Computed values

[PBE0] Zr2TiGeO8 (Cm), +1% biaxial strain in the (100) plane: calculated lowest direct bandgap = 5.861 eV